H2Ni4O5 (#164) by r2SCAN+U+rVV10 → maximum on-site magnetic moment 1.68 μB, spontaneous magnetization 0.00 T, energy of the lowest non-ferromagnetic order relative to the ferromagnetic state -82 meV per magnetic atom
As3K2LiO9 (#201) by DFT-HSE06 → calculated smallest direct gap 3.87 eV